Simulation summary

With r2SCAN, we obtain for rhombohedral IrPt<sub>2</sub>Au (R-3m, No. 166) an Ir 5d contribution to N(E<sub>F</sub>) in states per eV per Ir atom of 1.36, a Pt 5d contribution to N(E<sub>F</sub>) in states per eV per Pt atom of 1.05 and an Au 5d contribution to N(E<sub>F</sub>) in states per eV per Au atom of 0.16.

Calculations on orthorhombic ScVO<sub>2</sub>Cl<sub>2</sub> (Pmm2, No. 25) with r2SCAN+U+rVV10 yield a Sc 3d orbital occupancy per atom of 1.2, an occupied Sc 3d band centre relative to the VBM of -4.00 eV, a V 3d orbital occupancy per atom of 3.1, an occupied V 3d band centre relative to the VBM of -2.28 eV, an O 2p orbital occupancy per atom of 5.0 and an occupied O 2p band centre relative to the VBM of -4.03 eV.